Ni3VO5 in P-1
functional: r2SCAN+U
volume: 10.0 Å³/atom

SnNi$_2$Te$_3$ in Pc
functional: r2SCAN+rVV10
energy of formation: -0.21 eV/atom

MnCaSiO$_5$ in C2/c, (100) face
functional: r2SCAN+U
surface energy: 0.91 J/m2

Ba5Ru2O10 in P63/mmc
functional: hybrid DFT (HSE06)
computed band gap: 2.34 eV

Y$_3$GeTaCl$_5$ in P2$_1$/m
functional: r2SCAN+rVV10
volume: 25.1 Å³/atom

FeIn2AlO6 in P-6m2
functional: r2SCAN+U
density: 5.97 g/cm³

Nb$_{11}$FeO$_{12}$ in I4/mmm
functional: DFT (r2SCAN)
bulk modulus: 248 GPa

CdAt2 in P42/nmc
functional: r2SCAN+rVV10
net moment: 0.00 μB/atom